When substitutional Ru on the Al site at the Σ7(321)[1̄11] symmetric tilt grain boundary in CsCl-type NiAl (solute concentration per unit boundary area: 1.09 nm⁻²) is calculated with DFT-r2SCAN (remark: not checked against measurements), the ΔE_seg, most stable site, referenced to the like site in bulk NiAl (negative for binding) is -0.62 eV.